rhodium monosilicide (No. 62), Br interstitial defect, another low site, Br takes a site of Si and pushes that atom out, Br next to 6 Rh and 3 Si, host Si displaced off the lattice sites, 0.09 Å from the nearest ideal Si site by DFT (r2SCAN) → shortest Br-Rh interatomic distance 2.50 Å, shortest Br-Si interatomic distance 2.83 Å